Simulation summary

compound & symmetry & method & result \\
\hline
β-Pt$_{2}$Si & - & r²SCAN & root-mean-square Fermi speed ⟨v_F²⟩^(1/2) 6.98 10⁵ m/s; a-axis plasma energy ħω_p 3.62 eV; ω$_{p}$ (E ∥ b) 3.62 eV; c-axis plasma energy ħω_p 4.54 eV \\
Nb$_{4}$SiC$_{3}$ MAX phase & - & r²SCAN & root-mean-square Fermi speed ⟨v_F²⟩^(1/2) 4.50 10⁵ m/s; a-axis plasma energy ħω_p 3.76 eV; ω$_{p}$ (E ∥ b) 3.76 eV; c-axis plasma energy ħω_p 5.08 eV \\
Sc$_{4}$HfN$_{4}$ & No. 166 & r²SCAN & root-mean-square Fermi speed ⟨v_F²⟩^(1/2) 4.13 10⁵ m/s; a-axis plasma energy ħω_p 4.20 eV; ω$_{p}$ (E ∥ b) 4.20 eV; c-axis plasma energy ħω_p 1.80 eV \\
Ti$_{4}$NbN$_{4}$ & No. 87 & r²SCAN & root-mean-square Fermi speed ⟨v_F²⟩^(1/2) 3.65 10⁵ m/s; a-axis plasma energy ħω_p 4.07 eV; ω$_{p}$ (E ∥ b) 4.07 eV; c-axis plasma energy ħω_p 2.77 eV \\
Ac4GeSe3 & R-3m & r²SCAN & root-mean-square Fermi speed ⟨v_F²⟩^(1/2) 6.31 10⁵ m/s; a-axis plasma energy ħω_p 3.14 eV; ω$_{p}$ (E ∥ b) 3.14 eV; c-axis plasma energy ħω_p 2.86 eV \\
HfTa$_{2}$N & No. 129 & r²SCAN & root-mean-square Fermi speed ⟨v_F²⟩^(1/2) 4.76 10⁵ m/s; a-axis plasma energy ħω_p 5.19 eV; ω$_{p}$ (E ∥ b) 5.19 eV; c-axis plasma energy ħω_p 3.79 eV \\
Rh$_{3}$Sb & No. 59 & r²SCAN & root-mean-square Fermi speed ⟨v_F²⟩^(1/2) 2.79 10⁵ m/s; a-axis plasma energy ħω_p 3.99 eV; ω$_{p}$ (E ∥ b) 3.77 eV; c-axis plasma energy ħω_p 3.55 eV \\
YSc2Sb & Cmcm & r²SCAN & root-mean-square Fermi speed ⟨v_F²⟩^(1/2) 1.43 10⁵ m/s; a-axis plasma energy ħω_p 1.03 eV; ω$_{p}$ (E ∥ b) 0.88 eV; c-axis plasma energy ħω_p 1.18 eV \\
Ta2Se & P4/nmm & r²SCAN & root-mean-square Fermi speed ⟨v_F²⟩^(1/2) 2.86 10⁵ m/s; a-axis plasma energy ħω_p 2.99 eV; ω$_{p}$ (E ∥ b) 2.99 eV; c-axis plasma energy ħω_p 2.19 eV; in-plane ⟨ω$_{p}$⟩ (r2SCAN) 2.99 eV \\
Cu$_{5}$ZnP & No. 123 & r²SCAN & root-mean-square Fermi speed ⟨v_F²⟩^(1/2) 8.03 10⁵ m/s; a-axis plasma energy ħω_p 6.50 eV; ω$_{p}$ (E ∥ b) 6.50 eV; c-axis plasma energy ħω_p 6.72 eV \\
Zr$_{2}$NTe & No. 160 & r²SCAN & root-mean-square Fermi speed ⟨v_F²⟩^(1/2) 5.12 10⁵ m/s; a-axis plasma energy ħω_p 4.47 eV; ω$_{p}$ (E ∥ b) 4.47 eV; c-axis plasma energy ħω_p 4.36 eV \\
MgAu$_{3}$ & No. 221 & r²SCAN & root-mean-square Fermi speed ⟨v_F²⟩^(1/2) 12.83 10⁵ m/s; a-axis plasma energy ħω_p 8.52 eV; ω$_{p}$ (E ∥ b) 8.52 eV; c-axis plasma energy ħω_p 8.52 eV \\
Pt$_{2}$RhGe & No. 140 & r²SCAN & root-mean-square Fermi speed ⟨v_F²⟩^(1/2) 2.92 10⁵ m/s; a-axis plasma energy ħω_p 3.33 eV; ω$_{p}$ (E ∥ b) 3.33 eV; c-axis plasma energy ħω_p 3.10 eV \\
Co$_{3}$Ge$_{2}$Si & No. 1 & r²SCAN & root-mean-square Fermi speed ⟨v_F²⟩^(1/2) 1.39 10⁵ m/s; a-axis plasma energy ħω_p 0.93 eV; ω$_{p}$ (E ∥ b) 0.93 eV; c-axis plasma energy ħω_p 0.90 eV \\
Pb$_{4}$InTe$_{5}$ & No. 139 & r²SCAN & root-mean-square Fermi speed ⟨v_F²⟩^(1/2) 6.80 10⁵ m/s \\
Pd$_{4}$Ge & No. 114 & r²SCAN & root-mean-square Fermi speed ⟨v_F²⟩^(1/2) 4.17 10⁵ m/s; a-axis plasma energy ħω_p 3.90 eV; ω$_{p}$ (E ∥ b) 3.90 eV; c-axis plasma energy ħω_p 2.62 eV \\
Ni$_{5}$B$_{3}$ & No. 140 & r²SCAN & root-mean-square Fermi speed ⟨v_F²⟩^(1/2) 2.94 10⁵ m/s; a-axis plasma energy ħω_p 3.79 eV; ω$_{p}$ (E ∥ b) 3.79 eV; c-axis plasma energy ħω_p 2.80 eV \\
Hf$_{2}$Ga$_{3}$ & No. 43 & r²SCAN & root-mean-square Fermi speed ⟨v_F²⟩^(1/2) 4.51 10⁵ m/s; a-axis plasma energy ħω_p 3.24 eV; ω$_{p}$ (E ∥ b) 2.88 eV; c-axis plasma energy ħω_p 4.31 eV \\
Ni$_{2}$Ir & No. 63 & r²SCAN & root-mean-square Fermi speed ⟨v_F²⟩^(1/2) 2.98 10⁵ m/s; a-axis plasma energy ħω_p 5.76 eV; ω$_{p}$ (E ∥ b) 3.82 eV; c-axis plasma energy ħω_p 5.25 eV \\
Nb5Ga3 & I4/mcm & r²SCAN & root-mean-square Fermi speed ⟨v_F²⟩^(1/2) 3.04 10⁵ m/s; a-axis plasma energy ħω_p 2.00 eV; ω$_{p}$ (E ∥ b) 2.00 eV; c-axis plasma energy ħω_p 3.75 eV \\
FeSi-type ReSi & - & r²SCAN & root-mean-square Fermi speed ⟨v_F²⟩^(1/2) 3.35 10⁵ m/s; a-axis plasma energy ħω_p 3.66 eV; ω$_{p}$ (E ∥ b) 3.66 eV; c-axis plasma energy ħω_p 3.66 eV \\
Zr$_{3}$B$_{4}$ & No. 71 & r²SCAN & root-mean-square Fermi speed ⟨v_F²⟩^(1/2) 4.59 10⁵ m/s; a-axis plasma energy ħω_p 5.47 eV; ω$_{p}$ (E ∥ b) 3.86 eV; c-axis plasma energy ħω_p 3.20 eV \\
CaLa$_{4}$N$_{4}$ & No. 87 & r²SCAN & root-mean-square Fermi speed ⟨v_F²⟩^(1/2) 4.35 10⁵ m/s; a-axis plasma energy ħω_p 2.25 eV; ω$_{p}$ (E ∥ b) 2.25 eV; c-axis plasma energy ħω_p 3.01 eV \\
NiRhSn$_{4}$ & No. 123 & r²SCAN & root-mean-square Fermi speed ⟨v_F²⟩^(1/2) 7.63 10⁵ m/s \\
AuBe$_{2}$ & No. 227 & r²SCAN & root-mean-square Fermi speed ⟨v_F²⟩^(1/2) 11.58 10⁵ m/s \\
BaAlGe & No. 187 & r²SCAN & root-mean-square Fermi speed ⟨v_F²⟩^(1/2) 5.34 10⁵ m/s; a-axis plasma energy ħω_p 3.85 eV; ω$_{p}$ (E ∥ b) 3.85 eV; c-axis plasma energy ħω_p 2.47 eV \\
In$_{3}$Te$_{2}$ & No. 166 & r²SCAN & root-mean-square Fermi speed ⟨v_F²⟩^(1/2) 8.41 10⁵ m/s; a-axis plasma energy ħω_p 4.73 eV; ω$_{p}$ (E ∥ b) 4.73 eV; c-axis plasma energy ħω_p 3.47 eV \\
Y5SiS4 & I4/m & r²SCAN & root-mean-square Fermi speed ⟨v_F²⟩^(1/2) 7.70 10⁵ m/s; a-axis plasma energy ħω_p 4.62 eV; ω$_{p}$ (E ∥ b) 4.62 eV; c-axis plasma energy ħω_p 5.28 eV \\
FeB-type HfSi & Pnma & r²SCAN & root-mean-square Fermi speed ⟨v_F²⟩^(1/2) 5.49 10⁵ m/s; a-axis plasma energy ħω_p 2.91 eV; ω$_{p}$ (E ∥ b) 3.06 eV; c-axis plasma energy ħω_p 2.85 eV \\
hexagonal NbB$_{2}$ & - & r²SCAN & root-mean-square Fermi speed ⟨v_F²⟩^(1/2) 8.96 10⁵ m/s; a-axis plasma energy ħω_p 8.59 eV; ω$_{p}$ (E ∥ b) 8.59 eV; c-axis plasma energy ħω_p 8.88 eV \\
CoGe$_{2}$ & No. 64 & r²SCAN & root-mean-square Fermi speed ⟨v_F²⟩^(1/2) 4.54 10⁵ m/s; a-axis plasma energy ħω_p 1.67 eV; ω$_{p}$ (E ∥ b) 4.22 eV; c-axis plasma energy ħω_p 4.33 eV \\
Li6TlSn3 & P21/m & r²SCAN & root-mean-square Fermi speed ⟨v_F²⟩^(1/2) 6.14 10⁵ m/s; a-axis plasma energy ħω_p 3.32 eV; ω$_{p}$ (E ∥ b) 3.69 eV; c-axis plasma energy ħω_p 2.92 eV \\